DFT results

## hydroxylated monoclinic ZrO2(-111), with 4.5 bridging OH per nm², carrying the product of O-H* + Mo(NtBu)2(NMe2)2 → O-Mo(NtBu)2(NMe2)* + HNMe2, reaction Mo(NtBu)2(NMe2)* + H2 → MoH(NtBu)(NHtBu)(NMe2)*, in-plane cell area 1.33 nm²
HSE06-D3(BJ)//r²SCAN+rVV10 results
remark: not checked against measurements
activation barrier (from the adsorbed state): 1.70 eV
transition-state energy (relative to the separated reactants): 1.58 eV
reaction energy (from the separated reactants to the adsorbed products): 0.11 eV